First-principles data

| Formula | System | Method | Remark | Result |
|---|---|---|---|---|
| 3C-gallium(III) phosphide | N substituting for P complexed with Zn substituting for Ga (NP–ZnGa), charge -1, atom: Ga with 1 N at 2.01 Å and 3 P at 2.40 to 2.41 Å, 2.0 Å from the defect | PBEsol ΔSCF on r2SCAN geometries | such values missed their lab check, which had only other elements; one k-point can split like atoms by about 0.3 eV | E$_{B}$(Ga 2p) − E$_{B}$(Ga 2p, perfect crystal) -0.12 eV |
| amorphous Ga-Zn oxide (Ga:Zn = 5:1) | Ga atom (with a share of the trapped electrons; neighbours O at 1.90, 1.91 and 1.91 Å; nearest metal Ga at 2.47 Å; 1.51 Å from the defect) at an O vacancy with one H 2.8 Å away (charge -1; as H on metal; the missing O was bonded to 3 Ga; the metals nearest to the vacant site are Ga at 1.5 Å, Ga at 1.6 Å, Ga at 2.3 Å, Ga at 2.9 Å and Ga at 3.1 Å) | LAK ΔSCF on r2SCAN geometries | not checked against measurements; a learned potential made the glass; metals trap two of the electrons; without the cell's charged background, about 0.2 eV higher per unit of positive charge | Ga 2p BE shift vs. mean Ga BE of the defect-free film -0.77 eV |
| amorphous InGaZnO_x (In/Ga/Zn molar ratio 1/2/1) | Ga atom (with a share of the trapped electrons; neighbours O at 1.84, 1.91 and 2.02 Å; nearest metal Ga at 2.43 Å; 2.09 Å from the defect) at an O vacancy holding one H (charge -1; as H on metal; the missing O was bonded to 2 Ga and 1 Zn; nearest metals Ga at 1.4 Å, Ga at 2.1 Å, Zn at 2.6 Å, Ga at 2.9 Å and Ga at 3.1 Å) | LAK ΔSCF on r2SCAN geometries | not checked against measurements; a learned potential made the glass; it may ionize in a larger cell; metals trap two of the electrons, and in HSE06 such forms are almost never as stable as charge +1; without the cell's charged background, about 0.2 eV higher per unit of positive charge | Ga 2p BE shift vs. mean Ga BE of the defect-free film -0.73 eV |
| amorphous InGaZnO_x (In/Ga/Zn molar ratio 1/4/1) | Ga atom (with a share of the trapped electrons; neighbours O at 1.88, 1.89 and 1.97 Å; nearest metal Zn at 2.33 Å; 3.94 Å from the defect) at interstitial H (charge -1; as a hydroxyl; nearest metals Zn at 2.4 Å, Ga at 2.5 Å, Zn at 2.6 Å, Ga at 2.6 Å and In at 3.1 Å) | HSE06 ΔSCF on r2SCAN geometries | not checked against measurements; a learned potential made the glass; metals trap two of the electrons, and in HSE06 such forms are almost never as stable as charge +1; includes a lasting rearrangement of the glass; without the cell's charged background, about 0.2 eV higher per unit of positive charge | Ga 2p BE shift vs. mean Ga BE of the defect-free film -0.83 eV |